Calculated properties

At the MACE-MPA-0 (machine-learned potential) level, the magnesium manganese arsenide Mg6MnAs2 [P-62m, #189] (P-62m chemical order, 42% hetero-pairs) (remark: not the ground state) shows a total energy minus that of the P-62m configuration in which 50% of pairs are unlike of 29.00 meV atom⁻¹.